With RPBE//r2SCAN+rVV10, we obtain for the ligand transfer F* + BCl3 → Cl* + BFCl2, which hands Cl to a top Al atom (originally bonded to 5 F; already with 1 Cl in place of as many F) on α-AlF3(01-12) (CN = 5 site) (1.92 nm² surface cell) (remark: not checked against measurements; other bonds change too; the ligand ends on another atom) a reaction energy (from the separated reactants to the separated products) of -0.12 eV.

With PBEsol, we obtain for the band of the antisymmetric Sn-O stretch of OH bonded to Sn (one mode per cell) at the reacting site before the step Sn-O-H* + HfCl4 → Sn-O-HfCl3* + HCl (earlier: SnCl4 binds at O-H and loses Cl as HCl, then H2O replaces the grafted group's Cl with OH, releasing HCl (three times)) on α-cristobalite SiO2(101) with 4.9 single silanols per nm² (1.6 nm² cell) (remark: not checked against measurements) an infrared intensity (per cell, field normal to the surface) of 4.7 km/mol.